1. ScRu2GeP (I4mm): TPSS electronic density of states near the Fermi level (within about 0.2 eV) 0.355 states/eV per atom
2. Y2ScCu3O6 (C2/m): r2SCAN atomic volume 14.4 Å³/atom
3. trigonal Ti₂HfSiC₄ (P3m1, No. 156), +0.8% equibiaxial strain in (0001): r2SCAN atomic volume 13.1 Å³/atom
4. hexagonal IrRuNb (P6₃/mmc, No. 194): r2SCAN enthalpy of formation -0.39 eV/atom